DFT results

[r2SCAN+rVV10] MoO2Cl2 adsorbed on the clean RuAl(110) surface, non-dissociative adsorption, θ = 1.00 nm⁻² (remark: partly dissociated, with a bond stretched by over 18%; at best metastable, as a reacted form is lower in r2SCAN+rVV10): largest change in Mo-Cl bond length on adsorption = 0.531 Å, largest change in Mo-O bond length on adsorption = 0.275 Å